Crystal  System  Functional  Remark  Result
amorphous Ga-Zn oxide (Ga:Zn = 2:1)  O atom (bonded to 3 Ga; 2.87 Å from the defect) at an O vacancy (charge 0; the missing O was bonded to 2 Ga and 1 Zn; nearest metals Ga at 1.2 Å, Ga at 1.5 Å, Zn at 2.7 Å, Ga at 3.5 Å and Zn at 3.6 Å)  r²SCAN  such values missed their lab check; a learned potential made the glass; includes a lasting rearrangement of the glass  quadrupole coupling C_Q of ¹⁷O 5.84 MHz; field-gradient asymmetry η 0.21
amorphous In-Ga-Zn oxide (In:Ga:Zn = 4:2:3)  O atom (bonded to 1 In and 2 Zn; 3.08 Å from the defect) at an O vacancy holding one H (charge -1; as H on metal; the missing O was bonded to 1 In, 1 Ga and 2 Zn; nearest metals Zn at 1.6 Å, Ga at 1.7 Å, Zn at 2.0 Å, In at 2.6 Å and Zn at 3.2 Å)  HSE06 on r²SCAN geometries  such values missed their lab check; a learned potential made the glass; it may ionize in a larger cell; metals trap two of the electrons, and in HSE06 such forms are almost never as stable as charge +1  quadrupole coupling C_Q of ¹⁷O 5.15 MHz
a-Ga-Zn-O (cation ratio Ga:Zn = 5:1)  O atom (bonded to 3 Ga at 1.83 to 1.92 Å) (the 3rd highest in coupling of 3 such), quenched sample no. 6, free of defects  r²SCAN with semicore states  such values missed their lab check; a learned potential made the glass  quadrupole coupling C_Q of ¹⁷O 4.40 MHz
amorphous indium gallium zinc oxide with an atomic ratio of In:Ga:Zn = 2:3:1  O atom (bonded to 1 In and 2 Ga; 2.70 Å from the defect) at an O vacancy with one H 2.0 Å away (charge -1; as H on metal; the missing O was bonded to 1 In and 2 Ga; the metals nearest to the vacant site are In at 1.5 Å, Ga at 2.0 Å, Ga at 2.6 Å, Zn at 3.3 Å and Ga at 3.4 Å)  r²SCAN  such values missed their lab check; a learned potential made the glass; it may ionize in a larger cell; metals trap two of the electrons, and in HSE06 such forms are almost never as stable as charge +1; the sign means little, as η is near 1  quadrupole coupling C_Q of ¹⁷O 3.13 MHz; field-gradient asymmetry η 0.94
amorphous indium gallium zinc oxide with an atomic ratio of In:Ga:Zn = 2:1:2  O atom (neighbours Ga at 1.86 Å (which has 5 O), Zn at 1.89 Å (5 O), Zn at 1.90 Å (4 O); 3.94 Å from the defect) at an O vacancy (charge +2; the missing O was bonded to 3 In and 1 Zn; nearest metals Zn at 2.0 Å, In at 2.2 Å, In at 2.6 Å, Zn at 2.8 Å and In at 3.2 Å)  HSE06 on r²SCAN geometries  such values missed their lab check; a learned potential made the glass  quadrupole coupling C_Q of ¹⁷O 4.68 MHz; field-gradient asymmetry η 0.32
low-density amorphous InGaZnO4 (4.75 g/cm³)  O atom (bonded to 2 Ga and 1 Zn; 2.79 Å from the defect) at an O vacancy holding two H (charge 0; as two H on metals; the missing O was bonded to 1 In and 3 Zn; nearest metals Zn at 1.8 Å, In at 1.9 Å, Zn at 2.0 Å, Zn at 3.2 Å and Zn at 3.2 Å)  LAK on r²SCAN geometries  such values missed their lab check; a learned potential made the glass; includes a lasting rearrangement of the glass  quadrupole coupling C_Q of ¹⁷O 5.28 MHz
amorphous indium gallium zinc oxide with an atomic ratio of In:Ga:Zn = 3:2:1  O atom (bonded to 2 In, 1 Ga and 1 Zn; 3.28 Å from the defect) at an O vacancy holding two H (charge 0; as two H on metals; the missing O was bonded to 2 In and 1 Ga; nearest metals Ga at 2.0 Å, In at 2.0 Å, In at 2.2 Å, Ga at 3.2 Å and Ga at 3.4 Å)  r²SCAN  such values missed their lab check; a learned potential made the glass  quadrupole coupling C_Q of ¹⁷O -2.62 MHz; field-gradient asymmetry η 0.77
amorphous In-Ga-Zn oxide (In:Ga:Zn = 1:3:6)  O atom (bonded to 1 Ga and 3 Zn at 1.87 to 2.24 Å), defect-free, quenched sample 7  LAK on r²SCAN geometries  such values missed their lab check; a learned potential made the glass; the sign means little, as η is near 1  quadrupole coupling C_Q of ¹⁷O 2.96 MHz
amorphous Ga2O3  O atom (bonded to 3 Ga; 3.40 Å from the defect) at an O vacancy holding one H (charge -1; as H on metal; the missing O was bonded to 3 Ga; nearest metals Ga at 1.9 Å, Ga at 1.9 Å, Ga at 2.0 Å, Ga at 2.6 Å and Ga at 3.2 Å)  HSE06 on r²SCAN geometries  such values missed their lab check; a learned potential made the glass; metals trap two of the electrons  quadrupole coupling C_Q of ¹⁷O 5.06 MHz
amorphous In-Ga oxide (In:Ga = 3:1)  O atom (neighbours Ga at 1.87 Å (which has 4 O), Ga at 1.92 Å (4 O), In at 2.33 Å (6 O), In at 2.34 Å (5 O); 2.58 Å from the defect) at an O vacancy (charge +2; the missing O was bonded to 2 In and 2 Ga; nearest metals Ga at 2.2 Å, Ga at 2.3 Å, In at 2.3 Å, In at 2.4 Å and Ga at 3.6 Å)  HSE06 on r²SCAN geometries  such values missed their lab check; a learned potential made the glass  quadrupole coupling C_Q of ¹⁷O 3.52 MHz; field-gradient asymmetry η 0.10
a-Ga-Zn-O (cation ratio Ga:Zn = 1:1)  O atom (bonded to 1 Ga and 2 Zn; 2.82 Å from the defect) at an O vacancy holding two H (charge 0; as two H on metals; the missing O was bonded to 2 Ga and 1 Zn; nearest metals Ga at 1.7 Å, Ga at 2.9 Å, Ga at 3.1 Å, Zn at 3.6 Å and Ga at 3.7 Å)  LAK on r²SCAN geometries  such values missed their lab check; a learned potential made the glass; includes a lasting rearrangement of the glass  quadrupole coupling C_Q of ¹⁷O 4.90 MHz
a-In-Ga-O (cation ratio In:Ga = 2:1)  O atom (bonded to 3 In and 1 Ga; 3.69 Å from the defect) at interstitial H (charge -1; as H on metal; nearest metals In at 1.7 Å, Ga at 2.6 Å, In at 2.8 Å, In at 3.0 Å and In at 3.4 Å)  r²SCAN  such values missed their lab check; a learned potential made the glass; usually not the lowest form at this charge; includes a lasting rearrangement of the glass  quadrupole coupling C_Q of ¹⁷O -2.87 MHz; field-gradient asymmetry η 0.34
a-In-Zn-O (cation ratio In:Zn = 2:1)  O atom (bonded to 3 In and 1 Zn; 2.90 Å from the defect) at an O vacancy (charge 0; the missing O was bonded to 3 In; nearest metals In at 1.7 Å, In at 2.3 Å, In at 2.5 Å, In at 3.0 Å and In at 3.2 Å)  r²SCAN  such values missed their lab check; a learned potential made the glass; the structure isn't a minimum in HSE06  quadrupole coupling C_Q of ¹⁷O 3.11 MHz; field-gradient asymmetry η 0.85
amorphous In-Ga-Zn oxide (In:Ga:Zn = 1:3:2)  O atom (neighbours Ga at 1.87 Å (which has 4 O), Zn at 2.13 Å (5 O), Ga at 2.19 Å (5 O), In at 2.26 Å (6 O); 2.6 Å from the defect) at an O vacancy (charge +2; the missing O was bonded to 1 In and 2 Ga; nearest metals In at 2.2 Å, Ga at 2.4 Å, Ga at 2.8 Å, Ga at 2.9 Å and Zn at 3.0 Å)  HSE06 on r²SCAN geometries  such values missed their lab check; a learned potential made the glass  quadrupole coupling C_Q of ¹⁷O -3.79 MHz; field-gradient asymmetry η 0.34
amorphous In-Ga-Zn oxide (In:Ga:Zn = 1:4:1)  O atom (bonded to 3 Ga at 1.80 to 2.08 Å), defect-free, quenched sample 7  LAK on r²SCAN geometries  such values missed their lab check; a learned potential made the glass  quadrupole coupling C_Q of ¹⁷O 4.20 MHz
amorphous indium gallium zinc oxide with an atomic ratio of In:Ga:Zn = 1:2:1  O atom (bonded to 2 Ga and 1 Zn at 1.81 to 1.95 Å), quenched sample no. 6, free of defects  LAK on r²SCAN geometries  such values missed their lab check; a learned potential made the glass  quadrupole coupling C_Q of ¹⁷O 4.40 MHz